At the r²SCAN+rVV10 level, a single platinum adatom at an A-type step, with its square microfacet, on Ag(111) (remark: the adatom is metastable, as it's lower once it enters or rearranges the surface) shows a minimum Ag distance at the step's foot of 2.65 angstrom, an adatom Bader charge at the step's foot of -0.48 e and an absolute Hirshfeld spin moment at the foot of the step of 0.00 Bohr magnetons. At the r²SCAN+rVV10 level, one Ag atom adsorbed on two epitaxial Ag monolayers constrained to the in-plane lattice of their Ru(0001) substrate (remark: the adatom is metastable, as it's lower once it enters or rearranges the surface; the added element's arrangement is assumed) shows a minimum adatom–Ag distance in the ground-state adsorption geometry of 2.70 angstrom, an adatom z coordinate at its ground-state site, with the clean surface's topmost atom at z = 0 of 2.18 angstrom, a Bader charge at the most stable site of 0.06 e and an unsigned Hirshfeld spin moment of the adatom in its ground-state adsorption site of 0.00 Bohr magnetons.